Calculated properties

formula & symmetry & system & functional & remark & result \\
\hline
Nb₆Fe₁₆Si₇ & Fm3̄m & - & PBE & - & magnetic moment 0.00 μB per atom \\
Cd₃In₂SiO₈ & Cm & ε_biax = -1% in the (100) plane & PBE & - & volume 13.6 Å³ per atom \\
NdGa₃ & Pm3̄m & ε_biax = -0.8% in the (001) plane & PBEsol & doubtful: differences from other cells or methods may come from unequal k-meshes, smearings or other settings & largest spin moment on one atom 3.167 μB \\
Ta₂Al₃C₄ & P6₃/mmc & - & r2SCAN & - & density 8.130 g/cm³; mean distance to the nearest neighbour 2.051 Å; lattice constant a 3.282 Å; lattice constant c 21.49 Å; mean distance from the Ta site to its 6 nearest neighbours 2.326 Å \\
Sc₅InN₆ & C2/m & - & PBE & - & electron effective mass 0.42 electron masses \\
Nb₂SiS & Imm2 & lattice fixed to that of Nb₂GeS & PBEsol & - & mean distance to the nearest neighbour 2.532 Å; mean distance from the Si site to its 6 nearest neighbours 2.581 Å \\
Pb₃Sn₂S₅ & C2/m & - & PBEsol & - & volume 24.8 Å³ per atom \\
BiSbS₃ & - & 2D slab, both in-plane lattice constants changed by +2.4% & LDA & - & lowest optical phonon at the zone centre (negative if imaginary) 50.14 cm⁻¹ \\
AlVSe₄ & - & 2D slab & HSE06 & doubtful: the step to a band edge, which was taken from another method's bands, may not hold here & calculated band gap 0.00 eV \\
AlIr & R3̄m & lattice fixed to that of AlCu & SCAN & - & density of states within about 0.2 eV of the Fermi level 0.430 states/eV per atom; mean Fermi velocity 8.172 10⁵ m/s \\
GeBi3SbTe7 & P3m1 & - & r2SCAN+rVV10 & doubtful: it includes the strain energy of another functional's geometry & formation energy -0.20 eV per atom \\
GeSi2N4 & Pm & +1% biaxial strain in the (001) plane & PBE & - & longest distance from Si to its first shell of neighbours 1.786 Å; strain normal to the (001) plane -0.716 % \\